* Bi<sub>3</sub>SeS<sub>3</sub>(010) surface (P2<sub>1</sub>/m, no. 11), 5.7-Å-thick slab: rev-vdW-DF2 work function 4.61 eV
* Ni<sub>5</sub>PdCo(11-20) surface (R3m, no. 160), 3.8-Å-thick slab: r2SCAN meta-GGA work function 4.36 eV